DFT results

amorphous phase of InGaZnO₄ (270 K/ps quench), O atom (of a hydroxyl; neighbours Zn at 2.07 Å (which has 4 O), In at 2.17 Å (6 O), In at 2.29 Å (6 O); H at 0.991 Å; 0.99 Å from the defect) at interstitial H (charge -1; as a hydroxyl; nearest metals In at 2.5 Å, In at 2.5 Å, In at 2.8 Å, Zn at 2.8 Å and In at 3.0 Å) by LAK on r²SCAN geometries (remark: such values missed their lab check; a learned potential made the glass; metals trap two of the electrons, and in HSE06 such forms are almost never as stable as charge +1) -> nuclear quadrupole coupling constant C_Q of ¹⁷O -5.68 MHz, η (EFG) 0.26